Compound	Space group	Case	Theory	Remark	Result
a rearranged form of bare monoclinic HfO2(001), after adsorbing 17.1 HF per nm²	-	1.05 nm² cell	r²SCAN+rVV10	a rebuilt layer, which a real surface needn't reach; from a provisional projection	average Hf-O back-bond ICOHP before surface modification (bonds that stay intact, surface Hf that receives 3 added F) -4.44 eV; mean ICOHP per intact Hf–O back bond in the modified surface, surface Hf carrying 3 added F -4.52 eV
α-quartz silicon dioxide	-	B–P complex (B_Si–P_Si), charge +1, C1 symmetry, atom: the defect's P, with 4 O as neighbours	DFT-r2SCAN	-	on-site IFC along the stiffest principal axis (rest of the lattice fixed) 71.8 eV/Å²; second-largest eigenvalue of the single-atom Hessian (all other atoms frozen) 64.5 eV/Å²; on-site IFC (softest axis, other atoms fixed) 59.0 eV/Å²
a-Si2N2O	-	one H2 molecule, at one cell's bottleneck, in a ring of 5 Si, 4 N and 1 O atoms, centred 1.87 Å from the nearest atom of the undisturbed glass, closest contact H to N 1.93 Å, at the transition state	r²SCAN+rVV10	a learned potential made the glass	net AIM charge on the molecule -0.03 e; intramolecular bond distance 0.740 Å; Δr_max of the host atoms 0.31 Å; ΔE_strain of the amorphous host 0.42 eV
metal-ferroelectric-metal stack of (111)-oriented Pca2_1 HfO2 and Rh(111) electrodes at zero bias	-	monodomain ferroelectric 6 cation layers thick, fcc Rh strained to be commensurate with it, sharp interfaces, zero of polarization at cubic fluorite	PBEsol with a finer k-mesh on r²SCAN+rVV10 geometries	the same calculation in HSE06 missed its lab check	φ_Bn at the interface where P points from the electrode into the film 2.07 eV; n-type Schottky barrier with polarisation pointing towards the interface 2.16 eV; hole Schottky barrier height with polarization pointing away from the interface 2.30 eV; hole barrier height for polarization directed toward the interface 2.21 eV
wurtzite GaN with Sc on 8.33% of the cation sites	-	(0001) film at +2% biaxial strain, one quasi-random Ga44Sc4N48 cell, uniform polarization reversal through the layered hexagonal structure	HSE06 on r²SCAN+rVV10 geometries	not checked against measurements	ferroelectric switching barrier 421.5 meV per formula unit
amorphous InGaZnO_x (In/Ga/Zn molar ratio 1/2/1)	-	Zn atom (neighbours O at 1.89, 1.90, 1.93 and 2.10 Å; nearest metal Ga at 3.06 Å; 4.76 Å from the defect) at an O vacancy (charge +1; the missing O was bonded to 1 In, 1 Ga and 1 Zn; nearest metals In at 1.9 Å, Zn at 2.0 Å, Ga at 2.6 Å, Ga at 3.7 Å and Ga at 3.9 Å)	LAK on r²SCAN geometries	not checked against measurements; a learned potential made the glass; the isotropic part lacks core polarization; this form is never the stable one in HSE06	isotropic value of the ⁶⁷Zn hyperfine A tensor 5.7 MHz; ⁶⁷Zn hyperfine principal value (smallest in magnitude) 4.8 MHz; ⁶⁷Zn hyperfine coupling A_yy (intermediate-magnitude principal value) 5.4 MHz; zinc-67 principal hyperfine parameter A of largest magnitude 7.0 MHz
bare Cu(111) surface	-	reaction Hf(NMe2)4 → C8H23HfN4* + H* (by C-H scission; Hf(NMe2)4 = tetrakis(dimethylamido)hafnium) at a full inhibitor layer of ethanethiol (bound by EtSH → C2H5S* + ½ H2; 6.1 per nm²), less one molecule per cell,, lateral cell area 1.48 nm², under 10 Pa of gas	transition-state theory on rev-vdW-DF2//r²SCAN+rVV10	not checked against measurements; a product has no bond to the surface, and might desorb; an unconfirmed saddle; with estimated vibrations	log10 of the back-reaction rate constant in s⁻¹ at 250 °C 9.0
amorphous Si3N4 with surface densities of 4.3 NH2 and 4.3 NH per nm²	-	(tert-butyl)(dimethylamino)dimethylsilane adsorbed, cell footprint 1.16 nm²	transition-state theory on ωB97M-V//r²SCAN+rVV10	not checked against measurements; one patch of a glass that a learned potential made; the slab has a lower form	activation energy for molecular desorption from the Arrhenius equation at 250 °C 0.69 eV; decadic logarithm of the molecular desorption rate constant in s⁻¹ at 150 °C 10.2; decadic logarithm of the molecular desorption rate constant in s⁻¹ at 250 °C 11.8; decadic logarithm of the molecular desorption rate constant in s⁻¹ at 350 °C 12.9
alpha-Al2O3	R-3c	Na on Al's site, in its lowest form at each charge	DFT-HSE06	the supercell may bias an open shell's anisotropy; not checked against measurements	minimum principal component of the elastic dipole tensor for q = 0 (positive = expansive) 12.4 eV; intermediate eigenvalue of the elastic dipole tensor in charge state 0 (positive for lattice expansion) 16.7 eV; P_1 in the 0 charge state (elastic dipole principal values ordered P_1 ≥ P_2 ≥ P_3, positive for dilatation of the crystal) 17.4 eV
the gas-phase reaction AlMe3(py) → AlMe3 + pyridine	-	py: pyridine	ωB97M(2)//PBE0-D3(BJ)	this method missed its lab check	bond dissociation enthalpy, ΔH_298 109.3 kJ mol⁻¹
amorphous InGaZnO_x (In/Ga/Zn molar ratio 3/1/1)	-	Zn atom (neighbours O at 1.94, 2.00 and 2.00 Å; H at 1.93 Å; nearest metal In at 3.09 Å; 1.93 Å from the defect) at an O vacancy holding one H (charge +1; as H on metal; the missing O was bonded to 2 In and 2 Zn; nearest metals Zn at 2.0 Å, In at 2.1 Å, In at 2.4 Å, Zn at 2.6 Å and Zn at 3.1 Å)	HSE06 ΔSCF on r²SCAN geometries	not checked against measurements; a learned potential made the glass; without the cell's charged background, about 0.2 eV higher per unit of positive charge	Zn 2p BE shift vs. mean Zn BE of the defect-free film 0.27 eV
4H-SiC	P63mc	F on C's site next to interstitial F, 4H polytype, charge +1, spin 1/2, on the quasi-cubic site of C, about C1 symmetry, nucleus: Si with 1 F at 1.82 Å and 3 C at 1.83 to 1.86 Å, with the most spin	DFT-HSE06	probably depends on the cell's size; the isotropic part lacks core polarization	smallest-magnitude principal value of the ²⁹Si hyperfine tensor -23.0 MHz; median-magnitude eigenvalue of A(²⁹Si) -23.8 MHz; ²⁹Si principal hyperfine coupling constant of largest magnitude -75.5 MHz
a vacancy of O at the 180° domain wall on (010) in polar orthorhombic (Pca21) Hf0.5Zr0.5O2	-	with the tetragonal pattern kept and the polar layers in register, cations ordered in planes that alternate along c, at +1% biaxial strain across the polar axis, charge +2, defect at (0.25, 0.75, 0.25) of the non-polar parent's cell, 3-fold O site, one defect per 53 Å² of wall, wall moving with oxygen staying in its cation tetrahedron	HSE06 on r²SCAN+rVV10 geometries	not checked against measurements; the periodic cell distorts the wall's potential step; the wall slides freely from some places; uncorrected for its images' field, which can attract the wall	E_a for domain-wall motion past the defect (overall, easy direction) 0.657 eV; highest overall energy barrier for domain-wall motion past the defect in the harder direction 0.669 eV
the gas-phase dissociative electron attachment e⁻ + HfCl3(OMe) → HfCl2(OMe) + Cl⁻	-	-	CCSD(T)//ωB97X-D3(BJ)	not checked against measurements	minimum energy thermochemically required for the reaction at 0 K 1.75 eV
diamond cubic silicon	Fd-3m	interstitial He atom (He_i), lowest-energy state along the hop path	DFT-HSE06	the same calculation in r2SCAN missed its lab check	relaxation volume in charge state 0 4.2 Å^3
interstitial F at the asymmetric 52.2° grain boundary (3 -4 0)/(2 -11 10) (Σ75) in bcc Mo	-	site ranked 67 of 129 from the most stable by a learned potential, 0.67 solute atoms per nm²	DFT-r2SCAN	-	smallest distance between an fluorine atom and any molybdenum atom 2.11 Å; Bader-analysis charge state of the fluorine solute (negative = electrons gained) -0.83 e; volume of the Voronoi polyhedron around the F solute 11.0 Å^3